Formula & System & Functional & Remark & Result \\
\hline
the gas-phase ion-pair formation e⁻ + YCl3(py) → YCl2(py)⁺ (rearranged) + Cl⁻ + e⁻ & py: pyridine & B2GP-PLYP-D3(BJ)//ωB97X-D3(BJ) & not checked against measurements & thermochemical threshold energy at 0 K 7.36 eV \\
wurtzite aluminum nitride & C_N–Sc_Al center, in its lowest form at each charge & HSE06 hybrid DFT & its two charges lie on unlike sites or axes; not checked against measurements & transition level above valence band (+3/0) 0.48 eV; pressure coefficient of the transition level's height above the valence band (+3/0) -10 meV/GPa; pressure coefficient of the transition level's depth below the conduction band (+3/0) 54 meV/GPa \\
wurtzite gallium nitride & Sc_Ga–F_i center, net spin 1 μB at charge 0 and 0 μB at charge -1 & DD-r2SCAN & one charge is never the lowest (negative U); such values missed their lab check & effective phonon energy (charge 0, along the 0/-1 configuration coordinate) 21 meV; relaxation energy (charge -1, from the geometry of charge 0) 2.04 eV; Huang Rhys factor (charge -1, from the geometry of charge 0) 48; effective phonon energy (charge -1, along the 0/-1 configuration coordinate) 41 meV; emission width at 0 K (electron capture at charge 0) 0.44 eV \\
non-crystalline In-Zn oxide of metal composition In:Zn = 2:1 & O atom (bonded to 1 In and 3 Zn at 1.93 to 2.24 Å), defect-free, quenched sample 6 & LAK on r2SCAN geometries & such values missed their lab check; a learned potential made the glass & quadrupole coupling C_Q of ¹⁷O 1.17 MHz \\
α-PdCl2 (110) & reaction Pd* + NMe3(g) → Pd(NMe3)* at a top Pd atom (originally bonded to 4 Cl), 1.55 nm² cell & rev-vdW-DF2//r2SCAN+rVV10 & not checked against measurements; a state may be metastable & reaction energy of the ligand's uptake -0.47 eV \\
(110) surface of GaAs with one OH group bonded to each outermost gallium and one hydrogen atom to each outermost arsenic & band of the bend of OH bonded to Ga (the lower in wavenumber of 2 such; 2 modes per cell) at the reacting site after the step O-H* + MoO2Cl2 → O-MoO2Cl* + HCl, 1.4 nm² cell & r2SCAN+rVV10 & not checked against measurements; the product may have lower forms & infrared intensity (per cell, field normal to the surface) 53 km/mol \\
monoclinic gallium oxide & Fe_Ga–Zn_Ga center, in its lowest form at each charge & HSE06 hybrid DFT & the supercell may bias an open shell's anisotropy; not checked against measurements & change in formation energy at a hydrostatic volume change of -1.5% (charge 0) 25 meV; change in formation energy at a hydrostatic volume change of +1.5% (charge 0) -27 meV; change in formation energy at -2% biaxial strain in the (001) plane (charge 0) 13 meV; change in formation energy at +2% biaxial strain in the (001) plane (charge 0) -38 meV; change in formation energy at -1% strain under uniaxial stress along [100] (charge 0) -1 meV; change in formation energy at +1% strain under uniaxial stress along [100] (charge 0) -9 meV \\
HCOOH(ads) → HCOO(ads) + H(ads) on Ir(111) at a CO precoverage of 7.8 nm⁻² & 1.03 nm² cell & rev-vdW-DF2 & this method missed its lab check on clean surfaces' barriers; the layer rearranges into a higher form than its reference, and a lower one may exist; any barrier to entering the layer is left out & energy of the transition state relative to the gas-phase reactant -0.05 eV \\